{"compound": "Pb3ZnSTe3", "space_group": "Amm2", "system": "(110) surface, 10.3 Å film", "method": "PBEsol", "surface energy [J/m2]": 0.4}
{"compound": "AlGa2BAs4", "space_group": "No. 8", "system": "(010) slab, 5.7 Å thick", "method": "HISS", "remark": "doubtful: it includes the strain energy of another functional's geometry", "surface energy [J/m2]": 0.8}
{"compound": "Sn2Ni4Sr", "system": "film, in (101) orientation,, t ≈ 8 Å, outermost Ni atoms replaced with Pd", "method": "PBEsol", "mean distance to the nearest neighbour [Å]": 2.567, "height between the outermost atoms [Å]": 7.859, "distance from a replaced site to the nearest atom of the rest of the film [Å]": 2.479}
{"compound": "Ga6S6Te2Se", "space_group": "C2/m", "method": "rev-vdW-DF2", "mean distance from Te to its 6 nearest neighbours [Å]": 2.924, "mean distance from Se to its 6 nearest neighbours [Å]": 2.889}
{"compound": "Mg2SrSb2O8", "space_group": "No. 147", "method": "HSE06", "formation energy [eV/atom]": -2.0}
{"compound": "Ga2Ge2O7", "space_group": "No. 14", "system": "(010) slab, 9.7 Å thick", "method": "r2SCAN", "electron affinity [eV]": 5.5}
{"compound": "AuRu2Sc3", "space_group": "No. 123", "system": "(101) slab, 12.3 Å thick", "method": "HSE06", "remark": "doubtful: it includes the strain energy of another functional's geometry", "surface energy [J/m2]": 2.1}
{"compound": "pyrochlore Sn2Lu2O7", "system": "Ti_Lu defect, 1 out of 8", "method": "r²SCAN+D3(BJ)-ATM", "calculated widest gap near the Fermi level [eV]": 2.549, "calculated gap between filled and empty levels [eV]": 0.834}
{"compound": "AlAg3", "space_group": "No. 15", "system": "(001) slab, 9.4 Å thick", "method": "r2SCAN", "surface energy [J/m2]": 0.9}
{"compound": "Ti2NbC3", "space_group": "No. 164", "system": "V_C⁰ defect (next to 3 Nb and 3 Ti), 24-atom supercell, elemental reference states", "method": "r²SCAN+D3(BJ)", "formation energy [eV]": 1.1}
{"compound": "ZnPtTi4", "space_group": "No. 123", "method": "SevenNet-l3i5 (machine-learned potential)", "lowest optical phonon at the zone centre (negative if imaginary) [cm⁻¹]": 91.07}
{"compound": "AlNi2Nb", "space_group": "No. 194", "system": "(11-20) slab, 10.0 Å thick", "method": "HSE06", "density of states within about 0.2 eV of the Fermi level [states/eV per atom]": 0.417}
{"compound": "Ga3Al2As5", "space_group": "I-4m2", "system": "(100) surface, 8.0 Å film", "method": "TM", "remark": "doubtful: it includes the strain energy of another functional's geometry", "surface energy [J/m2]": 0.8}
{"compound": "VInMgCl6", "space_group": "No. 149", "system": "(11-20) slab, 12.6 Å thick", "method": "HSE06", "electron affinity [eV]": 5.0}
{"compound": "Cd4HgSSe4", "space_group": "Imm2", "system": "neutral Cd vacancy (site 2 of 4), 30-atom cell", "method": "r2SCAN", "calculated widest gap near the Fermi level [eV]": 0.952, "calculated gap between filled and empty levels [eV]": 0.000}
{"compound": "GaIr2YSi", "space_group": "No. 129", "system": "(100) slab, 4.1 Å thick", "method": "r²SCAN+SOC", "remark": "doubtful", "density of states within about 0.2 eV of the Fermi level [states/eV per atom]": 0.378}
{"compound": "Ru2MoTi3", "space_group": "No. 123", "system": "(110) slab, 8.7 Å thick", "method": "BEEF-vdW", "calculated band gap [eV]": 0.0}
{"compound": "SnCu8", "space_group": "No. 139", "system": "(110) slab, 11.0 Å thick", "method": "PBEsol", "calculated band gap [eV]": 0.0}
{"compound": "Al3PdY3Si2", "system": "film, in (10-10) orientation,, ca. 12 Å thick, in the ordered crystal's own setting, outermost Y sites occupied by Gd", "method": "HISS", "density of states within about 0.2 eV of the Fermi level [states/eV per atom]": 0.195, "spin polarisation near the Fermi level [%]": -8.24, "largest spin moment on one atom [μB]": 7.130}
{"compound": "HgCdO2", "space_group": "No. 166", "system": "(11-20) slab, 3.5 Å thick", "method": "SOGGA", "electron affinity [eV]": 4.3}
{"compound": "Sn4Cd2Pb2Te3S5", "space_group": "No. 8", "method": "TM", "calculated band gap [eV]": 0.0}
{"compound": "double perovskite WCdBa2O6", "system": "V_Ba⁰ defect, 30-site supercell", "method": "r2SCAN", "net spin moment of the cell [μB]": 1.998, "largest spin moment on one atom [μB]": 0.289}
{"compound": "NiPd2VGe2", "space_group": "No. 115", "system": "(001) slab, 6.6 Å thick", "method": "r2SCAN", "calculated band gap [eV]": 0.0}
{"compound": "NiMnSeS3", "space_group": "No. 8", "method": "GAM", "density of states within about 0.4 eV of the Fermi level [states/eV per atom]": 0.465, "spin polarisation near the Fermi level [%]": -6.31, "largest spin moment on one atom [μB]": 3.151}